Simulation summary

Crystal	Symmetry	System	Theory	Remark	Result
NiAs-type aluminium arsenide	-	-1% [0001] uniaxial strain	HSE06 hybrid DFT	-	average DOS within approximately ±0.2 eV of the Fermi level 0.130 states/eV per atom; elastic strain energy 0.630 meV atom⁻¹; σ (uniaxial, tension positive) -1.266 GPa
La2TiZnAs2O2	P-4m2	+1.5% uniaxial strain along [100]	AM05	-	average DOS within approximately ±0.2 eV of the Fermi level 0.557 states/eV per atom
Ta2Ru4CoNi	P4/mmm	-3% uniaxial strain along [001], other dimensions held	DFT (PBEsol)	-	average DOS within approximately ±0.2 eV of the Fermi level 1.001 states/eV per atom; σ (uniaxial, tension positive) -12.41 GPa
Ga3AlPSb3	R3m	-	r2SCAN meta-GGA	-	average DOS within approximately ±0.2 eV of the Fermi level 0.032 states/eV per atom
NaAu5Zn	I-4m2	-	DFT (PBEsol)	doubtful: the k-mesh, or the interpolation on it, may be too coarse	average DOS within approximately ±0.2 eV of the Fermi level 0.195 states/eV per atom
La2Ir3NiP4	P-4m2	-	r2SCAN meta-GGA	doubtful: the cell's symmetry or starting geometry may have kept it from a lower structure	average DOS within approximately ±0.2 eV of the Fermi level 0.557 states/eV per atom
NbMo2Ru3	P-6m2	-	r2SCAN meta-GGA	-	average DOS within approximately ±0.2 eV of the Fermi level 0.943 states/eV per atom
RuIr3	Pm-3m	-	vdW-DF	-	average DOS within approximately ±0.2 eV of the Fermi level 1.058 states/eV per atom
FeCo2Zn	Fm-3m	-	HSE06 hybrid DFT	-	average DOS within approximately ±0.2 eV of the Fermi level 0.487 states/eV per atom; electron spin polarization in an energy window around E_F -51.92 %; G_VRH 69.92 GPa; Hill Young's modulus E_H 176.0 GPa; C11 178.8 GPa; C12 92.96 GPa
ScIrPdB2	I-4m2	-	r2SCAN+SOC	-	average DOS within approximately ±0.2 eV of the Fermi level 0.302 states/eV per atom
Au5Sn	R32	-	AM05	-	average DOS within approximately ±0.2 eV of the Fermi level 0.266 states/eV per atom
TaCu3	Fm-3m	-	r2SCAN meta-GGA	-	average DOS within approximately ±0.2 eV of the Fermi level 0.349 states/eV per atom; average Fermi velocity 4.698 10⁵ m/s; G_VRH 52.86 GPa; Hill Young's modulus E_H 145.3 GPa; ν_VRH 0.374
FeAlGe	P4_2/mmc	-	AM05	-	average DOS within approximately ±0.2 eV of the Fermi level 0.641 states/eV per atom
Pt2Al3	P-3m1	+2% uniaxial strain along [11-20], other dimensions held	LAK	-	average DOS within approximately ±0.2 eV of the Fermi level 0.166 states/eV per atom
Cu4Ag3Sn3	P3m1	-4.5% biaxial strain in the (0001) plane	r2SCAN meta-GGA	-	average DOS within approximately ±0.2 eV of the Fermi level 0.347 states/eV per atom; elastic strain energy 26.49 meV atom⁻¹; ⟨σ_∥⟩ (tension positive) -5.189 GPa
Mg2CdY3Cu3	Amm2	-	DFT-LDA	-	average DOS within approximately ±0.2 eV of the Fermi level 0.818 states/eV per atom
Zn4Ag3	I4/mmm	-	AM05	-	average DOS within approximately ±0.2 eV of the Fermi level 0.221 states/eV per atom
Eu2ZnH6	P-3m1	-	WC	-	average DOS within approximately ±0.2 eV of the Fermi level 0.092 states/eV per atom; electron spin polarization in an energy window around E_F 82.37 %; maximum local spin moment 6.759 Bohr magnetons
Ca3ScAu4	P4/mmm	(001) biaxial strain, ε = -3%	r2SCAN meta-GGA	-	average DOS within approximately ±0.2 eV of the Fermi level 0.659 states/eV per atom; ⟨σ_∥⟩ (tension positive) -2.945 GPa
Mn4AgC2As	P-6m2	-	HSE06 hybrid DFT	doubtful	average DOS within approximately ±0.2 eV of the Fermi level 0.348 states/eV per atom
LaNiSn	P63/mmc	-	DFT (PBEsol)	-	average DOS within approximately ±0.2 eV of the Fermi level 1.082 states/eV per atom
Ti4CuAl	P4/mmm	-	r2SCAN meta-GGA	-	average DOS within approximately ±0.2 eV of the Fermi level 0.813 states/eV per atom
ZrPo	P6_3/mmc	uniaxially strained by +1.5% along [1-100], zero transverse strain	DFT (PBEsol)	-	average DOS within approximately ±0.2 eV of the Fermi level 0.343 states/eV per atom; elastic strain energy 2.043 meV atom⁻¹; σ (uniaxial, tension positive) 1.769 GPa
niobium disulphide (NbS2)	P-6m2	at 3 GPa	rev-vdW-DF2	-	average DOS within approximately ±0.2 eV of the Fermi level 0.900 states/eV per atom; average Fermi velocity 2.601 10⁵ m/s